DFT results

r²SCAN on HSE06 geometries run on wurtzite GaN in P63mc, hexagonal, substitutional Mn on the Ga site next to a vacant N site, charge +1, spin 2, about Cs symmetry, nucleus: Ga with 4 N at 1.93 to 1.95 Å, 3.23 Å from the atom with the most spin, mean of 2 alike finished: e²qQ/h for ⁶⁹Ga = -3.98 MHz, Voronoi atomic spin population ρ = 0.015 electrons
HSE06 run on β-Ga2O3 in C2/m, monoclinic, substitutional C on the O site next to substitutional Ge on the Ga site, charge 0, spin 1/2, on the Ga site with 4 O at a mean 1.84 Å and the O site with 3 Ga at a mean 1.87 Å, about C1 symmetry, nucleus: Ga with 1 C at 1.93 Å and 5 O at 1.97 to 2.20 Å, 1.93 Å from the atom with the most spin finished: e²qQ/h for ⁶⁹Ga = -53.1 MHz, asymmetry parameter of the electric-field-gradient (EFG) tensor = 0.38, Voronoi atomic spin population ρ = 0.002 electrons, s contribution to the site's PAW-sphere spin magnetisation = -0.010 electrons, p-projected spin magnetization within the atom's PAW sphere = -0.004 electrons, d-orbital spin population in the atom's PAW sphere = 0.007 electrons